Crystal  Symmetry  Case  Theory  Remark  Result
TiSnSSe3  -  sheet  DFT (r2SCAN)  -  DOS near EF (about ±0.4 eV) 0.203 states/eV per atom
Zr6CuTe2  P31m  Cl at the Te position, on 1 of 12 sublattice sites  DFT (r2SCAN)  -  DOS near EF (about ±0.4 eV) 0.617 states/eV per atom
CoNi2Al4  R-3m  Fe at the Ni position, on 1 of 8 sublattice sites  hybrid DFT (HSE06)  -  DOS near EF (about ±0.4 eV) 0.246 states/eV per atom
USbTe  P4/nmm  neutral Sb-on-Te antisite, 24-atom cell  hybrid DFT (HSE06)  -  DOS near EF (about ±0.4 eV) 0.346 states/eV per atom; spin polarization near the Fermi level 42.43 %; M_tot per cell 20.02 Bohr magnetons; max. atomic spin moment ms 2.668 Bohr magnetons
Ba5Sr4Ca4  P-1  neutral interstitial Ba, supercell size: 26 atoms  DFT-PBEsol  doubtful: the cells may differ in a second way, such as a distortion that only some of them made, so their differences needn't come from the stated change  DOS near EF (about ±0.4 eV) 1.378 states/eV per atom
V2RuSi2  P4/mbm  -  DFT-PBEsol  -  DOS near EF (about ±0.4 eV) 0.964 states/eV per atom
Hf3Zr2CN4  R3m  neutral Hf vacancy (site 3 of 3), 30-atom cell  HSE12s  -  DOS near EF (about ±0.4 eV) 0.182 states/eV per atom
VNi4Ga  P-1  -  DFT (r2SCAN)  -  DOS near EF (about ±0.4 eV) 0.812 states/eV per atom; polycrystalline shear modulus in the Voigt-Reuss-Hill approximation 75.94 GPa; modulus of elasticity (Hill average) 203.5 GPa; polycrystalline Poisson's ratio ν (Hill average) 0.340; longitudinal acoustic velocity (polycrystalline average) 5.980 km/s; transverse wave speed cT in a polycrystalline solid 2.947 km/s